| Formula | Space group | Method | Remark | Effective mass of electrons [mₑ] |
|---|---|---|---|---|
| Cl4 Cs1 In1 K2 | P2/m | PBEsol | - | 0.68 |
| I1 O6 Rh1 Sr1 | P312 | r2SCAN+D3(BJ)-ATM | - | 0.95 |
| Br2 Cl4 Rb2 Se1 | I4/mmm | PBEsol | - | 0.45 |
| In1 K2 Lu1 O4 | P2/m | r2SCAN | - | 0.35 |
| Ga1 S1 Sb1 Se3 | P1 | r2SCAN+D3(BJ)-ATM | - | 0.77 |
| Cd4 Mg1 S6 Zn1 | P3m1 | r2SCAN | - | 0.19 |
| Ga2 Te5 | Cmc21 | rVV10 | - | 0.21 |
| HfSi2GeO8 | Cmm2 | PBEsol | - | 0.43 |
| Br1 Cl1 H2 Li4 O2 | Pm | r2SCAN | - | 0.50 |
| HfTa2WO10 | P4mm | PBEsol | - | 0.95 |
| Fr2LuAgI5Br | I4mm | r2SCAN | - | 0.25 |
| Au1 Ba2 O6 Y1 | Fm-3m | optPBE-vdW | doubtful | 0.49 |